When Y2PBr3 (space group P4/mmm) is calculated with DFT (PBEsol) (remark: doubtful), the density of states within about 0.4 eV of the Fermi level is 0.259 states/eV per atom.

When ordered Ta$_{0.5}$Nb$_{0.5}$C (space group C2) is calculated with DFT (PBEsol), the density of states within about 0.4 eV of the Fermi level is 0.590 states/eV per atom.

When an Ag$_\text{Pt}$ center (6-fold site) in Ba-Pt compound BaPt$_5$ (space group P6/mmm) (3.33% Ag doping) is calculated with DFT (r2SCAN) (remark: doubtful: the average over energy may be far from the value at the Fermi level itself, and can even change the other way), the density of states within about 0.4 eV of the Fermi level is 0.646 states/eV per atom.

When CrVSe$_2$Te$_2$ (space group P$\bar{6}$m2) is calculated with DFT (LDA), the density of states within about 0.4 eV of the Fermi level is 0.637 states/eV per atom, the spin polarisation near the Fermi level is -8.75 % and the largest spin moment on one atom is 1.009 μB.